Computed values

At the DFT (r2SCAN) level, Ca2NiAuN in P4/mmm shows an interband ε_2 at 3 eV of 7.4 and an interband ε_2 at 5 eV of 4.6.

According to DFT (r2SCAN), YCuGa3 in I4mm has an interband ε_2 at 0.5 eV of 33, an interband ε_2 at 0.75 eV of 41, an interband ε_2 at 1 eV of 45, an interband ε_2 at 1.25 eV of 28, an interband ε_2 at 1.5 eV of 29 and an interband ε_2 at 2 eV of 37.

According to r2SCAN+rVV10, Mg2In2Bi in P-1 has an interband ε_2 at 0.5 eV of 71, an interband ε_2 at 0.75 eV of 68, an interband ε_2 at 1 eV of 63, an interband ε_2 at 1.25 eV of 48, an interband ε_2 at 1.5 eV of 42 and an interband ε_2 at 2 eV of 27.

According to DFT (r2SCAN), AgIn2Ga2 in P4/mbm has an interband ε_2 at 0.5 eV of 168, an interband ε_2 at 0.75 eV of 98, an interband ε_2 at 1 eV of 83, an interband ε_2 at 1.25 eV of 57, an interband ε_2 at 1.5 eV of 34 and an interband ε_2 at 2 eV of 20.

At the DFT (r2SCAN) level, YScPdAu in F-43m shows an interband ε_2 at 3 eV of 3.8 and an interband ε_2 at 5 eV of 9.3.

At the DFT (r2SCAN) level, Sc2Ir5InB2 in P4/mbm shows an interband ε_2 at 3 eV of 14 and an interband ε_2 at 5 eV of 12.

At the DFT (r2SCAN) level, ordered Hf0.5Ti0.5Sb0.5As0.5 in P6_3mc shows an interband ε_2 at 3 eV of 16 and an interband ε_2 at 5 eV of 9.8.

According to DFT (r2SCAN), ErCo6Ge6 in P6/mmm has an interband ε_2 at 3 eV of 14 and an interband ε_2 at 5 eV of 14.